Calculated properties

Within r²SCAN+D3(BJ)+SOC, tetragonal Cu2ScAlSe4 (#121) (+1.5% (001) biaxial strain, out-of-plane dimension fixed) is found to have a strain-induced change in total energy of 4.904 meV/atom and an average in-plane stress (tensile positive) of 2.259 GPa. monoclinic NbP2 (#12) (+1% (001) biaxial strain, out-of-plane dimension fixed) was studied in hybrid DFT (HSE06), where its strain-induced change in total energy equals 4.031 meV/atom and its average in-plane stress (tensile positive) equals 4.079 GPa. trigonal BaSrSeSO8 (#156) (biaxially strained by +0.5% in the (10-10) plane) was studied in PET-OMAD-S (machine-learned potential), where its strain-induced change in total energy equals -0.459 meV/atom and its average in-plane stress (tensile positive) equals 0.411 GPa. rock-salt MgO (uniaxial [111] strain of +0.75%) was studied in rSCAN, where its strain-induced change in total energy equals 0.591 meV/atom and its uniaxial tensile stress (negative in compression) equals 2.664 GPa. Within SevenNet-l3i5 (machine-learned potential), cubic BN (#216) (+0.75% shear deformation between [110] and [001]) is found to have a strain-induced change in total energy of 0.361 meV/atom and a τ of 2.614 GPa. Within MACE-MPA-0 (machine-learned potential), tetragonal FePdCu2 (#99) (uniaxial [100] strain of +2%) is found to have a strain-induced change in total energy of 2.193 meV/atom and a uniaxial tensile stress (negative in compression) of 2.594 GPa. trigonal GaAl2N3 (#164) (+2% [11-20] uniaxial strain, lateral dimensions fixed) was studied in DFT (r2SCAN), where its strain-induced change in total energy equals 6.059 meV/atom and its uniaxial tensile stress (negative in compression) equals 11.30 GPa. tetragonal perovskite SrHfO3 (biaxially strained by +3% in the (100) plane) was studied in DFT (r2SCAN), where its strain-induced change in total energy equals 25.15 meV/atom and its average in-plane stress (tensile positive) equals 9.346 GPa.